DFT results

When the reaction Mo(CO)3(cht·H)* + H2 → MoH(CO)3* + cht·H2 on amorphous SiO2 with 4.1 OH per nm², carrying the product of O-H* + Mo(cht)(CO)3 → O-Mo(CO)3(cht·H)* (1.45 nm² cell) is calculated with r2SCAN+rVV10 (remark: not checked against measurements; one patch of a glass that a learned potential made; the slab has a lower form), the E_TS − E_IS, with the adsorbed state as initial state (IS) is 1.17 eV, the TS energy relative to separated reactants is 1.01 eV, the reaction energy from the separated reactants to the adsorbed products is 0.07 eV, the ΔE_r for non-interacting reactants going to non-interacting products is 1.24 eV, the overall reaction energy, separated reactants to separated products (annealed surface) is 0.92 eV and the byproduct desorption energy, E_des is 1.17 eV. We ran r2SCAN-D4//ωB97X-D3(BJ) on the electron-induced cleavage of a free W(CO)4(PH3) molecule into neutral W(CO)3(PH3), the CO⁺ fragment ion and 2 outgoing electrons (remark: not checked against measurements) and found that its 0 K thermochemical limit for the reaction is 15.98 eV. We ran ωB97M(2)//PBE0-D3(BJ) on the gas-phase reaction SiI3CH2CHCH2 → CH2CHCH2I + SiI2 (remark: not checked against measurements) and found that its enthalpy change for the reaction at 298 K is 265.8 kJ mol⁻¹. When Si(CH3)2(ads) → SiCH3(ads) + CH3(ads) on Al-terminated theta-CuAl2(001) is calculated with harmonic transition-state theory on rev-vdW-DF2 (remark: this method missed its lab check on barriers), the log10 of the rate constant of the forward reaction in s⁻¹ at 200 °C is 2.9, the log10 of the rate constant of the forward reaction in s⁻¹ at 300 °C is 4.6, the log10 of the rate constant of the forward reaction in s⁻¹ at 400 °C is 5.8 and the base-10 logarithm of the per-site reverse rate constant in s⁻¹ at 300 °C and unit coverages is 4.4. When a random distribution of interstitial hydrogen in NiSi2 in Fm-3m, no. 225 (12.1 per 100 lattice sites) is calculated with PBEsol (remark: many defects may have changed form on relaxing; not fully relaxed), the d_min(H–H) is 2.52 Å, the smallest separation between any hydrogen atom and its nearest nickel neighbour is 1.53 Å, the smallest separation between any hydrogen atom and its nearest silicon neighbour is 1.52 Å, the d_min(Ni–Ni) is 3.58 Å, the smallest separation between any nickel atom and its nearest silicon neighbour is 2.21 Å and the d_min(Si–Si) is 2.34 Å. We ran PBEsol ΔSCF on r2SCAN+rVV10 geometries on a C atom (bonded to H, O and 2 C) of intact adsorbed iPrOH on amorphous Al2O3 with 7.2 F per nm² (coverage 0.90 per nm²) (remark: not checked against measurements; one small patch, and a learned potential made the glass; the surface is metastable, as it has a lower form) and found that its core-level C 1s binding-energy shift (relative to C bonded to H, O and 2 C in gaseous iPrOH) is 1.11 eV. We ran r2SCAN+rVV10//rev-vdW-DF2 on detachment of acac from BH2 in BH2OC(CH3)(CHC(CH3)(O))* on Ru(10-15), with both fragments remaining adsorbed (acac: acetylacetonate) (remark: the same calculation in rev-vdW-DF2 missed its lab check) and found that its activation energy from the adsorbed reactant is 0.68 eV and its TS energy vs. gas-phase reactant is -2.94 eV. When an O atom (bonded to 3 In and 1 Zn; 2.94 Å from the defect) at an O vacancy (charge 0; the missing O was bonded to 1 In, 1 Ga and 2 Zn; nearest metals In at 1.7 Å, Ga at 1.7 Å, Zn at 2.4 Å, Zn at 2.8 Å and In at 3.6 Å) in InGaZnO4 in the amorphous state is calculated with r2SCAN (remark: not checked against measurements; a learned potential made the glass; with the core hole its sign may differ), the initial-state O 1s core-level shift (CLS) from the mean O binding energy in the defect-free film is -0.42 eV and the defect-induced initial-state shift in the O 1s binding energy of the same atom is -0.02 eV.